Computed values

| crystal | case | method | remark | result |
|---|---|---|---|---|
| α-cristobalite SiO2(101) at a single-silanol coverage of 4.9 groups/nm² | etch step (*O)3Si(NH2) + HCl(g) → (*O)3SiCl + NH3(g) (HCl replacing NH2), computational cell spanning 1.63 nm² in the surface plane | transition-state theory on HSE06-D3(BJ)//r²SCAN+rVV10 with a CCSD(T) cluster correction | r2SCAN+rVV10 missed its lab check on barriers; a higher saddle may lie on the way; the saddle covers only a later part of the step | common logarithm of the rate in s⁻¹ per empty site for crossing the barrier from the gas at 1 Torr and 25 °C -0.1; common logarithm of the rate in s⁻¹ per empty site for crossing the barrier from the gas at 1 Torr and 250 °C 1.1; common logarithm of the rate in s⁻¹ per empty site for crossing the barrier from the gas at 1 Torr and 600 °C 1.8; log₁₀ of the surface reaction rate constant k (s⁻¹) from the adsorbed state at 25 °C 1.4; log₁₀ of the surface reaction rate constant k (s⁻¹) from the adsorbed state at 250 °C 6.6; log₁₀ of the surface reaction rate constant k (s⁻¹) from the adsorbed state at 600 °C 9.4 |
| Ge(111) surface with each topmost Ge atom bonded to one H atom | etch step (*Ge)GeF3 + H2O(g) → *GeH + GeF3(OH)(g) (H2O breaking the last Ge-Ge back bond), computational cell spanning 1.25 nm² in the surface plane | transition-state theory on RPBE//r²SCAN+rVV10 | r2SCAN+rVV10 missed its lab check on barriers | common logarithm of the rate in s⁻¹ per empty site for crossing the barrier from the gas at 1 Torr and 25 °C -33.6; common logarithm of the rate in s⁻¹ per empty site for crossing the barrier from the gas at 1 Torr and 250 °C -18.2; common logarithm of the rate in s⁻¹ per empty site for crossing the barrier from the gas at 1 Torr and 600 °C -9.8 |
| β-Si3N4(0001) with 6.0 NH2 and 6.0 NH per nm² | reaction N-SiI3* + NH3 → N-SiI2(NH2)* + HI (co-reactant's ligand exchange; following N-H* + SiI4 → N-SiI3* + HI; the grafted Si is bonded to one NH of the surface), 1.50 nm² cell | transition-state theory on HSE06-D3(BJ)//r²SCAN+rVV10 | r2SCAN+rVV10 missed its lab check on barriers | log_10 r for barrier crossing from the gas phase (r in s⁻¹ per unoccupied site, p = 1 Torr, T = 100 °C) -1.0; log_10 r for barrier crossing from the gas phase (r in s⁻¹ per unoccupied site, p = 1 Torr, T = 200 °C) -0.5; log_10 r for barrier crossing from the gas phase (r in s⁻¹ per unoccupied site, p = 1 Torr, T = 300 °C) -0.2; log_10 r for barrier crossing from the gas phase (r in s⁻¹ per unoccupied site, p = 1 Torr, T = 400 °C) 0.0 |
| 2×1-reconstructed clean Ge(001) | reaction NH3(g) → NH2* + H* (dissociative adsorption; NH2 goes to the Ge atom and H to the Sn atom) at neighbouring atoms of two dimers in one row (bare Ge and bare Sn), cell cross-section 2.56 nm² parallel to the surface | transition-state theory on r²SCAN+rVV10 | this method missed its lab check on barriers | lg(r/s⁻¹) per free surface site, gas → TS, 1 Torr, 300 °C -0.1; lg(r/s⁻¹) per free surface site, gas → TS, 1 Torr, 400 °C 0.2; lg(r/s⁻¹) per free surface site, gas → TS, 1 Torr, 500 °C 0.5; log10 k (s⁻¹) for barrier crossing from the adsorbed state, 300 °C 0.5; log10 k (s⁻¹) for barrier crossing from the adsorbed state, 400 °C 2.3; log10 k (s⁻¹) for barrier crossing from the adsorbed state, 500 °C 3.6 |
| α-Al2O3(0001) bearing 15.3 bridging OH per nm² (hydroxylated) | reaction O-GaEt2* + H2O → O-GaEt(OH)* + C2H6 (co-reactant's ligand exchange; following O-H* + GaEt3 → O-GaEt2* + C2H6; the grafted Ga is bonded to one O and one OH of the surface), calculated in a cell of 1.37 square nanometers | transition-state theory on RPBE//r²SCAN+rVV10 | r2SCAN+rVV10 missed its lab check on barriers | log_10 r for barrier crossing from the gas phase (r in s⁻¹ per unoccupied site, p = 1 Torr, T = 100 °C) -7.1; log_10 r for barrier crossing from the gas phase (r in s⁻¹ per unoccupied site, p = 1 Torr, T = 200 °C) -5.1; log_10 r for barrier crossing from the gas phase (r in s⁻¹ per unoccupied site, p = 1 Torr, T = 300 °C) -3.7; log_10 r for barrier crossing from the gas phase (r in s⁻¹ per unoccupied site, p = 1 Torr, T = 400 °C) -2.7; log10 k for the surface reaction of the adsorbed reactant (k in s⁻¹, 100 °C) 1.8 |
| amorphous Si2N2O terminated with 1.7 NH2, 3.4 OH and 3.4 NH groups per nm² | etch step (*NH)2(*O)SiF + HCl(g) → (*NH)(*O)SiClF + *NH2 (HCl breaking the Si-N back bond), on the Si atom starting with Si–F (1.59 Å), Si–O (1.64 Å) and Si–N (1.69, 1.71 Å) bonds, rupture of the 1.71 Å bond, 1.18 nm² per cell | transition-state theory on RPBE//r²SCAN+rVV10 | r2SCAN+rVV10 missed its lab check on barriers; a higher saddle may lie on the way; its edge-sharing tetrahedra may be unusually reactive; one patch of a glass that a learned potential made; one site of one small amorphous model; the saddle covers only a later part of the step; the surface is metastable, as it has a lower form | common logarithm of the rate in s⁻¹ per empty site for crossing the barrier from the gas at 1 Torr and 250 °C -5.4; common logarithm of the rate in s⁻¹ per empty site for crossing the barrier from the gas at 1 Torr and 600 °C -2.5 |
| H-terminated Si(110) except at the reaction site | reaction SiH3CH3(g) → SiH2CH3* + H* (dissociative adsorption) at two top atoms that face each other across a trough (bare Si and bare Si), cell cross-section 1.25 nm² parallel to the surface | transition-state theory on HSE06-D3(BJ)//r²SCAN+rVV10 | r2SCAN+rVV10 missed its lab check on barriers | lg(r/s⁻¹) per free surface site, gas → TS, 1 Torr, 400 °C 3.7; lg(r/s⁻¹) per free surface site, gas → TS, 1 Torr, 600 °C 3.3; lg(r/s⁻¹) per free surface site, gas → TS, 1 Torr, 800 °C 3.1; lg(r/s⁻¹) per free surface site, gas → TS, 1 Torr, 1000 °C 3.0; log10 k (s⁻¹) for barrier crossing from the adsorbed state, 400 °C 12.0; log10 k (s⁻¹) for barrier crossing from the adsorbed state, 600 °C 12.1 |
| bare θ-TaN(0001), ending in Ta | etch step CH3F(g) → CH3 (on 3 Ta) + F (on 3 Ta) (CH3F breaking its C-F bond), 0.89 nm² cell | transition-state theory on RPBE//r²SCAN+rVV10 | not checked against measurements; a structure isn't fully relaxed; its electronic state is in doubt; the surface is metastable, as it has a lower form | log10 of the pseudo-first-order rate constant in s⁻¹ per free site, from the gas at 1 Torr and 25 °C -9.7; log10 of the pseudo-first-order rate constant in s⁻¹ per free site, from the gas at 1 Torr and 250 °C -4.0; log10 of the pseudo-first-order rate constant in s⁻¹ per free site, from the gas at 1 Torr and 600 °C -0.7 |